Task: estimate the r2SCAN result for one B atom captured by the C monovacancy in NbC [Fm-3m] (B next to 6 Nb, including the vacancy's formation, B taken from B2H6 with release of H2, removed C referred to the pure element) (remark: not checked against measurements; the defect's cell may have distorted, which slightly raises its energy).
Answer: solution energy without ZPE correction 0.31 eV and solution energy E_sol including zero-point energy -0.02 eV

Task: estimate the r2SCAN molecular dynamics result for the recoil ejection of H from the surface of Si(111), with one H on each top Si atom (kick 25° from the outward normal at a random open azimuth to the H atom, which has 1 H-Si bond to the surface and is outermost, 1.15 nm² cell at 0 K, one trajectory after a recoil of 3.886 eV).
Answer: elevation of H relative to its starting height at an elapsed time of 2.46 fs 0.56 Å, elevation of H relative to its starting height at an elapsed time of 5.24 fs 1.00 Å, elevation of H relative to its starting height at an elapsed time of 10.72 fs 1.54 Å, elevation of H relative to its starting height at an elapsed time of 18.07 fs 2.03 Å and elevation of H relative to its starting height at an elapsed time of 27.63 fs 2.55 Å

Q: What does HSE06 give for substitutional lithium on the zinc site adjacent to zinc on the gallium site in ZnGaInO₄ [P2/m] (Ga and Zn ordered in rows, charge +1, spin 3/2, about C1 symmetry, nucleus: O with 1 Ga at 1.93 Å and 2 Zn at 2.06 to 2.08 Å, 5.87 Å from the atom with the most spin)?
A: The oxygen-17 hyperfine interaction tensor eigenvalue closest to zero is 21.0 MHz, the intermediate-magnitude principal value of the ¹⁷O hyperfine tensor is 21.3 MHz, the largest-magnitude principal value of the ¹⁷O hyperfine tensor is -94.1 MHz and the core-polarization contribution to the ¹⁷O isotropic hyperfine coupling constant is 33.2 MHz.

Task: estimate the HSE06 result for Y on Zr's site in HfZrO4 [Pc] (polar orthorhombic phase, Hf and Zr in alternate (001) planes, charge +1, spin 1, about C1 symmetry, nucleus: Hf with 7 O at 2.05 to 2.22 Å, 3.69 Å from the atom with the most spin) (remark: a lower, rearranged state exists).
Answer: spin density integrated over the atom's Voronoi cell -0.019 electrons, atomic s spin population ρ_s (PAW sphere) -0.001 electrons, site-projected net spin of p character (PAW sphere) -0.001 electrons and integrated d spin density inside the atomic PAW sphere -0.019 electrons

Q: What does harmonic transition-state theory on rev-vdW-DF2 give for the reaction Co(iPr-dad)* → Co* + iPr-dad* on Co/Si-terminated CoSi2(110) (iPr-dad: 1,4-diisopropyl-1,4-diazabutadiene) (remark: this method missed its lab check on barriers; no saddle was found on the path)?
A: The log10 of the forward rate constant in s⁻¹ at 200 °C is 8.2, the log10 of the forward rate constant in s⁻¹ at 300 °C is 9.2, the log10 of the forward rate constant in s⁻¹ at 400 °C is 9.9 and the log10(k_rev/s⁻¹) at 300 °C, per site at unit coverages is 6.6.

Q: What does r2SCAN+rVV10 give for an individual Cr atom on an uncovered InP(110) substrate?
A: The closest P separation at the diffusion saddle point (lowest-barrier hop) is 2.48 Å, the height above the topmost atom of the clean surface at the saddle point of the lowest-barrier hop is -0.09 Å, the Bader charge at the saddle point of the lowest-barrier hop is 0.75 e and the magnitude of the Hirshfeld atomic spin population N↑ − N↓ of the adatom at the easiest hop's saddle point is 4.08 Bohr magnetons.

Task: estimate the r2SCAN+rVV10 on rescaled rev-vdW-DF2 geometries result for one iridium atom incorporated in MnP-type RhSi at the rhodium lattice site 3.3 Å below the (011) surface terminated by silicon (axes b < a < c) (remark: the same calculation in rev-vdW-DF2 missed its lab check on pure metals).
Answer: E_sub (Ir replacing Rh, solid Ir and Rh as references) 0.20 eV

Task: estimate the LAK on r2SCAN geometries result for an O atom (bonded to 2 In and 2 Zn; 3.60 Å from the defect) at interstitial H (charge +1; as a hydroxyl; nearest metals Zn at 2.3 Å, Zn at 2.5 Å, In at 2.7 Å, In at 2.7 Å and In at 2.7 Å) in amorphous In-Zn-O with In:Zn = 1:2 (remark: such values missed their lab check; a learned potential made the glass).
Answer: NQCC C_Q for ¹⁷O -3.41 MHz

Task: estimate the r2SCAN with a full core hole result for an O atom (of a hydroxyl; neighbours In at 2.23 Å (which has 6 O), In at 2.24 Å (6 O), Zn at 2.34 Å (6 O); H at 0.974 Å; 0.97 Å from the defect) at interstitial H (charge +1; as a hydroxyl; nearest metals In at 2.4 Å, Zn at 2.5 Å, Zn at 2.6 Å, In at 2.6 Å and In at 2.6 Å) in amorphous oxide with a metal composition of In:Ga:Zn = 3:1:1 (1 eV broadening, energy scale calibrated to ZnO's measured peak) (remark: not checked against measurements; a learned potential made the glass).
Answer: O K-edge absorption intensity at the top of peak 1 of 2 (as a cross section) 1.27 Mb and peak absorption cross section at the oxygen K edge (2nd peak out of 2) 1.17 Mb

Q: What does PBE0-D3(BJ)//ωB97X-D3(BJ) give for the vapor-phase conversion of ScBr₃ to Sc(CH₃CH(CH₃)O)Br₂ by protonolysis with CH₃CH(CH₃)OH (byproduct HBr) (remark: the same calculation in ωB97M-V missed its lab check on transition metals' reaction enthalpies)?
A: The H(products) − H(reactants) at 298 K is 8.5 kJ/mol.

Task: estimate the r2SCAN+rVV10 result for a freestanding 6-cation-layer (100) slab cleaved from bulk C2/m β-Ga₂O₃ (indexed on a 12.2 × 3.0 × 5.8 Å cell, 2×1 cell, bare, doped with 2 Mg for Ga and 1 O vacancy per 35 Å² cell, dopants in the second cation layer) (remark: not checked against measurements).
Answer: ECN_av(Mg) 4.4, average nearest-neighbor bond length of Mg 1.990 Å, average Bader charge on the magnesium atoms 1.67 e, closest Mg···Mg contact distance 2.93 Å, nearest oxygen vacancy–magnesium distance 2.07 Å and mean change of the bond vectors well away from the dopants 0.01 Å

Task: estimate the PBEsol on rescaled r2SCAN geometries result for one O atom captured by the Zr monovacancy in ZrB₂ [P6/mmm] (remark: not checked against measurements).
Answer: log10 of the vacancy-to-host-atom ratio at which half of the oxygen is trapped at 100 °C -27.1, log10 of the vacancy-to-host-atom ratio at which half of the oxygen is trapped at 400 °C -15.4 and log10 of the vacancy-to-host-atom ratio at which half of the oxygen is trapped at 800 °C -10.0